DFT results

* Li4Mg3ZnAs4 in P-43m: DFT (PBEsol) formation energy from the elements -0.67 eV/atom